Calculated properties

According to HSE06, RbCsGeBrCl3 (No. 44) has a computed band gap of 1.9 eV. At the HSE06+D3 level, VS2IBr (P-1) shows a computed band gap of 2.0 eV. In the lab, unstrained MgO (Fm-3m) shows a band gap of 7.7 eV (approximate). According to HSE06, rock-salt MgO ([111] axis strained uniaxially by +1.5%) has a computed band gap of 6.4 eV. At the B3LYP level, Sn2PtSSe5 (P3m1) (at 2 GPa) shows a computed band gap of 0.9 eV. According to r2SCANh, Ga2Se2Te (No. 109) (biaxial ε∥ = -3%, (110) plane) has a computed band gap of 2.5 eV. At the HSEsol+SOC level, GaCd2AgTe4 (No. 121) shows a computed band gap of 1.0 eV. At the LDA level, GePb2Te3 (No. 164) (pressure: 4 GPa) shows a computed band gap of 0.3 eV. At the AM05 level, NbLa2AsO8 (No. 119) (biaxial ε∥ = +1%, (100) plane) shows a computed band gap of 4.3 eV. According to HSEsol+SOC, RuTa3 (No. 223) has a computed band gap of 0.0 eV. According to HISS+SOC, BiSbSeTe2 (R-3m) (remark: doubtful: the gap is so narrow that the bands may be crossed or inverted) has a computed band gap of 0.1 eV. As measured, unstrained V3Ge (A15, Pm-3n) has a band gap of 0 eV (a metal, no gap). At the LDA level, A15 V3Ge (Pm-3n) (+2.4% uniaxial strain along [110]) shows a computed band gap of 0.0 eV. According to HSE06+D3, SO2 (No. 1) (pressure: 1 GPa) has a computed band gap of 4.3 eV. According to LDA, SrSe2 (No. 12) (remark: doubtful: the k-mesh, or the interpolation on it, may be too coarse) has a computed band gap of 0.0 eV. At the Hartree-Fock level, KAlO2 (P41212) shows a computed band gap of 13.8 eV. According to B3PW91, ZrTlCsF6 (No. 149) has a computed band gap of 6.9 eV. According to ωB97X, Pb4SSe2Te (No. 123) (biaxial ε∥ = -0.5%, (001) plane) has a computed band gap of 4.2 eV.